DFT results

We ran r²SCAN on Ta5BiN4 (P-6m2) and found that its ρ_calc is 14.54 g/cm^3, its formation energy with respect to competing phases is 354 meV/atom, its atomization energy per atom is 6.89 eV atom⁻¹ and its total density of states (TDOS) at EF is 0.33 per eV per atom.
We ran r²SCAN on HgHf2(10-10) (P63/mmc) and found that its surface energy per unit area is 1.42 J/m^2.